Computed values

At the r2SCAN level, Mo3V8 [C2/m, monoclinic] shows a bulk modulus B of 213 GPa.